Crystal & Space group & Case & Method & Remark & Result \\
\hline
Ge1 S2 Se4 Sn2 & No. 12 & - & SCAN+rVV10 & - & directionally averaged hole effective mass (harmonic mean) 0.533 m0 \\
YAlO3 & Pnma & Sn substituting for Y, 1 in 8 & r2SCAN & - & total spin magnetic moment of the cell 1 μB; max. atomic spin moment ms 0.245 μB \\
Y3NiIn5 & P-62m & (10-10) surface, 19.1 Å film & r2SCAN & - & surface energy γ 1.00 J m⁻² \\
Cd1 Mg2 S2 Se1 & No. 36 & Au_{Mg} defect, site fraction 1/12 & r2SCAN & - & substitution energy 4.35 eV \\
F12 In4 Mo1 Na2 W1 & No. 139 & - & LDA & - & average DOS within approximately ±0.4 eV of the Fermi level 0.145 states/eV per atom; spin polarization around the Fermi energy -59.95 %; max. atomic spin moment ms 2.269 μB \\
Al3 In1 N6 Sc2 & No. 25 & P_{N} defect (next to 4 Al and 2 In), site fraction 1/24 & rev-vdW-DF2 & - & calculated largest gap near EF 1.061 eV; calculated energy gap between occupied and unoccupied states 1.061 eV \\
C2 Hf1 Ta1 V1 & No. 160 & neutral Ta_{Hf} defect, pure-element reservoirs, 35-atom supercell & HSE06 & doubtful: it includes the strain energy of another functional's geometry & formation energy -0.23 eV \\
Pt1 Ta8 & No. 69 & Ti_{Ta} defect (next to 8 Ta), site fraction 1/32 & r²SCAN+D3(BJ) & doubtful: it includes the strain energy of another functional's geometry & substitution energy 0.16 eV \\
SrPt2InSb & P21/m & (010) surface, 9.0 Å film & HISS+SOC & - & E_vac − EF 3.93 eV \\
C1 Ge5 Si6 & No. 157 & - & LDA & - & E_f 0.08 eV per atom \\
Pd1 V5 & No. 12 & Nb_{V} defect (site 2 of 3), site fraction 1/20 & vdW-DF2 & - & average DOS within approximately ±0.4 eV of the Fermi level 1.105 states/eV per atom \\
Co3 Ge1 Sc1 U1 & No. 186 & - & AM05 & - & cell volume per atom 13.7 Å^3/atom \\